Computed values

At the HSE06 hybrid DFT level, orthorhombic Zr6SeS3 [#38] shows a Zr3Se2–Zr3S2 mixing energy (I4/mmm endmembers as reference) of 11.47 meV atom⁻¹.

At the HSE06 hybrid DFT level, orthorhombic Zr6Se3S [#38] shows a Zr3Se2–Zr3S2 mixing energy (I4/mmm endmembers as reference) of 8.381 meV atom⁻¹.